an extra Mo atom in amorphous SiO2 of ordinary density, built by bond switching (charge 0, mean over cells' lowest sites) was studied in r2SCAN meta-GGA (remark: this method missed its lab check; the glass is a bond-switching model), where its distance from Mo to its nearest atom equals 1.96 Å.